Simulation summary

B in bcc W (at the Σ7 (321)[1̄11] STGB), interstitial site, solute coverage 2.66 atoms/nm² / DFT-r2SCAN (remark: the solute changed the boundary's structure) / shortest B-W distance 2.20 Å / Bader charge of the B solute -1.09 e / expansion normal to the boundary, relative to the clean one 0.11 Å
(001) rs-MgO/rs-BeO SL, 7 and 1 cation planes in turn, stress-free, space group P21, pseudocubic axes a ≤ b, single domain at 0 K and fixed strain / DFT-PBEsol (remark: not checked against measurements; functionals give different space groups; r2SCAN+rVV10 misses the rise in permittivity seen in real (Be,Mg)O films) / permittivity between fields of ±1 MV/cm (normal to the layers) 13.0 / polarization induced by 1 MV/cm (normal to the layers) 1.06 μC/cm² / energy density stored at 1 MV/cm (normal to the layers) 0.53 J/cm³
hydroxylated alpha-phase Al₂O₃ (0001) with 15.3 × 10¹⁴ bridging OH groups per cm², surface O atom (bonded to H and 2 Al, and to Zr of the adsorbate; donating an H bond to O; 0.1 Å above the adsorbate-free surface's top heavy atom) beside intact adsorbed Zr(NMe2)4, adsorbed at an areal density of 0.73/nm² / HSE06 ΔSCF on r2SCAN+rVV10 geometries (remark: its lab check passed, but had no case like this) / core-level O 1s binding energy (from the vacuum level of the adsorbate-free surface, calibrated to one measured line) 535.68 eV / core-level O 1s binding-energy shift (relative to the substrate's own line) 1.52 eV
gas-phase dissociative ionization e⁻ + Mo(OMe) → Mo + OCH3⁺ (rearranged) + 2 e⁻ / CCSD(T)//ωB97X-D3(BJ) (remark: not checked against measurements) / thermochemical threshold energy at 0 K 10.21 eV
Os on Pt's site in free-standing monolayer 1T-PtSe2 / rev-vdW-DF2 (remark: a lower bound, as the guest's own compounds aren't counted; not checked against measurements) / formation energy when neutral (Pt-rich, with Os from hcp Os) 1.96 eV / formation energy when neutral (Se-rich, with Os from hcp Os) 1.08 eV
interfacial Th at coincident Ir(111)/Ti(0001), 1 solute per 1.02 nm², 16:13 surface unit cell match, twist angle 13.9°, Ti strain 2.7% and 2.7% / DFT-PBEsol (remark: not checked against measurements; an idealized interface, with no sites tried inside the Ti; the interface's composition is only metastable; a lower structure may exist) / segregation energy from a substitutional site in bulk Ir (negative if bound) (most stable site) -0.93 eV
a-InGaZnO₄ at a low density of 5.53 g/cm³, In atom (with a share of the trapped electrons; neighbours O at 2.10, 2.11, 2.48 and 2.49 Å; H at 1.95 Å; nearest metal In at 2.77 Å; 1.43 Å from the defect) at an O vacancy holding one H (charge -1; as H on metal; the missing O was bonded to 2 In and 1 Ga; nearest metals In at 1.4 Å, In at 2.1 Å, Ga at 2.7 Å, Ga at 3.2 Å and Zn at 3.2 Å) / DFT-r2SCAN (remark: a learned potential made the glass; it may ionize in a larger cell; metals trap two of the electrons, and in HSE06 such forms are almost never as stable as charge +1) / gain of s electrons in the atom's sphere (relative to the same atom without the defect) 0.12
reaction of Si(OSiH₃)₂(OH)–OH (model compound for SiO₂) with HF and the H₃O⁺ ion that cleaves the Si–O linkage in water, associative mechanism, 3 additional explicit waters, preformed etchant complex at 1 mol/L / r2SCAN-D4/SMD//B3LYP-D4 (remark: this method missed its lab check) / Gibbs energy of the reactant complex relative to the separated reactants (25 °C) 21.6 kJ/mol / Gibbs energy of the first transition state relative to the separated reactants (Si-F forms and H transfer, 25 °C) 64.9 kJ/mol / Gibbs energy of the first intermediate relative to the separated reactants (adduct, 25 °C) 43.9 kJ/mol / Gibbs energy of the second intermediate relative to the separated reactants (adduct, 25 °C) 39.2 kJ/mol / Gibbs energy of the third intermediate relative to the separated reactants (adduct, 25 °C) 39.1 kJ/mol / Gibbs energy of the fourth intermediate relative to the separated reactants (adduct, 25 °C) 23.2 kJ/mol
H₂O adsorbed on θ-CuAl₂(001) with Al termination / detailed balance with unit sticking on RPBE//rev-vdW-DF2 (remark: the same calculation in rev-vdW-DF2 missed its lab check on binding energies) / log10 of the desorption rate constant in s⁻¹ (200 °C) 13.0 / log10 of the desorption rate constant in s⁻¹ (300 °C) 13.4 / log10 of the desorption rate constant in s⁻¹ (400 °C) 13.6
Si-N bond breaking by F⁻(aq) in SiCN modeled as a Si(NH₂)₃-NHCH₃ cluster, with 3 extra explicit water molecules and 1 M etchant, via an associative route / LC-ωPBE-D3(BJ)/SMD//B3LYP-D4 (remark: this method missed its lab check; the change with temperature is unreliable; ωB97M-V's Si-N barriers are far below those from measured etch rates) / log10 of the Eyring rate per bond in s⁻¹ (80 °C, 1 mol/L of etchant) -0.8
gas-phase ion-pair formation e⁻ + 1,3-C4F6 → CF2CFCCF2⁺ + F⁻ + e⁻, parent molecule: hexafluoro-1,3-butadiene / r2SCAN-D4//ωB97X-D3(BJ) (remark: not checked against measurements) / thermochemical threshold energy at 0 K 9.46 eV
alpha-quartz silicon dioxide, point defect Cᵢ, charge -1, spin 1/2, about C1 symmetry, nucleus: O with 2 Si at 1.61 to 1.63 Å, 2.87 Å from the atom with the most spin, the lower in isotropic coupling's size of 2 such / DFT-HSE06 / isotropic ¹⁷O hyperfine coupling a -3.67 MHz / axial ¹⁷O hyperfine coupling b (A∥ = a + 2b) -1.53 MHz / quadrupole coupling eQVzz/h of ¹⁷O -5.25 MHz / field-gradient asymmetry η 0.27 / net spin on the atom (in its Voronoi cell) 0.011 electrons / net p spin on the atom (in its PAW sphere) 0.006 electrons